Task: estimate the HSE06 hybrid DFT result for Ti3Ni3GeSi2 (P-62m).
Answer: computed band gap 0.00 eV